At the HSE06 + transition-state theory with a kT/h prefactor level, near-interface O vacancy in GeO<sub>2</sub>/Ge(001) (0.6 Å into the amorphous GeO2 from interface 1, total charge 0, reaction: among the atoms of Ge-Ge + HCl, a step that breaks Ge-Ge and O-H and forms Ge-Cl, Ge-O, Ge-H and Ge-O) (remark: one path at one site in one model; a more direct path may be much lower; may include a change elsewhere in the stack; not checked against measurements) shows a log10 of the ZPE-corrected forward rate constant in s⁻¹ at 125 °C of 7.5, a log10 of the ZPE-corrected forward rate constant in s⁻¹ at 400 °C of 9.9, a common logarithm of the zero-point-corrected back-reaction rate in s⁻¹ at 125 °C of -14.4 and a common logarithm of the zero-point-corrected back-reaction rate in s⁻¹ at 400 °C of -3.0.

At the G0W0@ωB97X-D3(BJ)//ωB97X-D3(BJ) level, gaseous S(OH)(OtBu) (name: (tert-butoxo)(hydroxo)sulfur) shows a binding energy of occupied level 7, counted from the highest, with levels of like energy grouped of 13.9 eV, a binding energy of occupied level 8, counted from the highest, with levels of like energy grouped of 14.7 eV, a binding energy of occupied level 9, counted from the highest, with levels of like energy grouped of 14.8 eV, a binding energy of occupied level 10, counted from the highest, with levels of like energy grouped of 15.9 eV, a binding energy of occupied level 11, counted from the highest, with levels of like energy grouped of 17.3 eV and a binding energy of occupied level 12, counted from the highest, with levels of like energy grouped of 19.0 eV.

According to HSE06-D3(BJ)//r2SCAN+rVV10, the etch step (*O)2SiF2 + Cl2(g) → (*O)SiClF2 + *OCl (Cl2 breaking the Si-O back bond; once the site has reacted with 1 HF) on amorphous SiO<sub>2</sub> surface with a coverage of 4.1 OH/nm² (at the Si that starts bonded to F at 1.57, F at 1.58, O at 1.60 and O at 1.61 Å, whose 1.60 Å bond breaks, 1.45 nm² cell) (remark: r2SCAN+rVV10 missed its lab check on barriers; a higher saddle may lie on the way; a lower path may exist; a spin crossing wasn't calculated; one patch of a glass that a learned potential made; one site of one small amorphous model; the surface is metastable, as it has a lower form) has an E<sub>a</sub> (from the adsorbed state) of 3.38 eV, a TS energy relative to isolated reactants of 2.91 eV, an E<sub>a</sub>,rev of 1.77 eV and an overall activation energy (maximum energy increase from any state to any subsequent state) of 3.38 eV.

According to RPBE on rescaled r2SCAN geometries, a free-standing [100] nanowire (d = 0.43 nm) of TaN in Fm-3m (6 atoms per repeat, as Ta3N3) (remark: not checked against measurements) has an energy per atom relative to the bulk crystal at 0 K of 1.009 eV/atom and an energy relative to bulk, normalised to the nominal surface area (T = 0 K) of 1.61 J m⁻².

At the HSE06 (relaxed in HSE06) + transition-state theory with r2SCAN prefactors level, hydrogen interstitial defect in amorphous In-Ga-Zn oxide of metal composition In:Ga:Zn = 5:1:6 (162-atom sample no. 6) (remark: a learned potential made the glass; the activation energy is too high, to judge by measurements) shows an E<sub>a</sub>(D) of the defect (q = +1, 100–400 °C) of 0.87 eV and a log10 of the diffusion prefactor in cm²/s (charge +1, 100 to 400 °C) of -2.1.

At the RPBE//r2SCAN+rVV10 level, the reaction O-H* + GeMe4 → O-GeMe3* + CH4 (first ligand exchange) on hydroxylated α-phase Al<sub>2</sub>O<sub>3</sub>(0001) at 15.3 bridging OH per nm² (1.37 nm² cell) (remark: not checked against measurements) shows an E<sub>ads</sub> before reaction (negative = bound) of 0.27 eV, an E<sub>rxn</sub> (non-interacting reactants to non-interacting products) of 1.53 eV, a reaction energy from separated reactants to separated products at the most favorable site found of 0.33 eV, a reaction energy from isolated reactants to adsorbed products (before desorption) of 1.66 eV and an E<sub>des</sub> of the gas-phase product of -0.14 eV.

At the RPBE on r2SCAN geometries level, Cd solute in Mo<sub>3</sub>Si in Pm-3n (rich limits set by the pure elements or spontaneous vacancies, ignoring other compounds) (remark: not checked against measurements; this route is in doubt) shows an equilibrium activation energy for diffusion by the interstitial mechanism, relative to its most stable site (Mo-rich limit) of 8.39 eV and an equilibrium activation energy for diffusion by the interstitial mechanism, relative to its most stable site (Si-rich limit) of 7.17 eV.

At the r2SCAN+rVV10 level, polar orthorhombic (Pca21) Hf0.25Zr0.75O2 with Gd on 6.25% of the cation sites and compensating vacancies on 1.56% of the O sites (stress-free, one quasi-random Zr23Hf7Gd2O63 cell, single domain, axis 1 the long one and 3 along the polarization as counted from fluorite) (remark: not checked against measurements) shows a d<sub>33</sub> of -2.8 pm/V, a d<sub>31</sub> of -1.7 pm/V, a d<sub>32</sub> of -3.2 pm/V, a d<sub>15</sub> of -2.5 pm/V, a d<sub>24</sub> of 7.9 pm/V and a thin-film piezoelectric coefficient d33,f along c, substrate-clamped of -4.38 pm/V.

At the HSE06 ΔSCF level, an In atom (bonded to 4 O at 2.08 to 2.14 Å and 1 Cl at 2.57 Å; bonded to the added Cl; 0.6 Å into the amorphous InGaZnO4 from the interface) at an O vacancy with added Cl (charge +1; 1.5 Å into the amorphous InGaZnO4 from the interface) in a stack of amorphous SiO<sub>2</sub> on an amorphous InGaZnO<sub>4</sub> substrate (remark: atoms' shifts narrowly missed their lab check; one small model of the interface) shows a ΔE<sub>B</sub>(In 3d) relative to the same atom in the defect-free system of 0.85 eV.

At the scalar-relativistic ωB97M-V level, an isolated neutral Os–Tl atom pair (lowest electronic state found, relative to the separate atoms) (remark: not checked against measurements) shows an E<sub>int</sub> at R = 1 Å of 352.0 eV and an E<sub>int</sub> at R = 1.1 Å of 224.6 eV.

At the LAK with a full core hole on r2SCAN geometries level, an O atom (neighbours Ga at 1.91 Å (which has 5 O), Ga at 2.02 Å (4 O), In at 2.32 Å (6 O), In at 2.35 Å (6 O); 1.75 Å from the defect) at an O vacancy (charge +2; the missing O was bonded to 3 Ga; nearest metals Ga at 1.6 Å, Ga at 2.3 Å, Ga at 3.0 Å, Ga at 3.2 Å and Ga at 3.3 Å) in amorphous indium gallium zinc oxide with an atomic ratio of In:Ga:Zn = 1:4:1 (1 eV broadening, energy scale calibrated to ZnO's measured peak) (remark: such values missed their lab check; a learned potential made the glass; includes a lasting rearrangement of the glass) shows a leading-edge position of the O K-edge XAS at σ<sub>abs</sub> = 0.25 Mb of 531.66 eV, an O K-edge XAS centroid (528–548 eV) of 538.57 eV, an O K-edge NEXAFS peak position (1st of 5) of 533.0 eV, an O K-edge absorption peak energy (2nd of 5 peaks) of 534.9 eV, an O K-edge absorption peak energy (3rd of 5 peaks) of 536.9 eV and an energy position of peak 4 of 5 in the O K-edge X-ray absorption near-edge structure of 540.1 eV.

At the rev-vdW-DF2 level, the band of the Si-O stretch of OH bonded to Si (mixed with the Si-O stretch of O bonded to Ga and Si; one mode per cell) at the reacting site after the step O-Si(SiCl3)Cl2* + H2O → O-Si(SiCl3)Cl(OH)* + HCl (earlier: Si2Cl6 binds at O-H and loses Cl as HCl; SiCl3 = trichlorosilyl) on amorphous InGaZnO4 with 6.9 OH per nm² (1.2 nm² cell) (remark: one small patch, and a learned potential made the glass; the product may have lower forms) shows a mean bond distance of the stretching bonds of 1.619 Å.